Simulation summary

- Mg–I pair (neutral atoms, isolated), lowest potential curve found, separated-atom asymptote set to zero: scalar-relativistic ωB97M-V (remark: not checked against measurements) interaction energy at a separation of 1.8 Å 4.530 eV, interaction energy at a separation of 2 Å 0.692 eV, interaction energy at a separation of 2.2 Å -1.116 eV, interaction energy at a separation of 2.4 Å -1.837 eV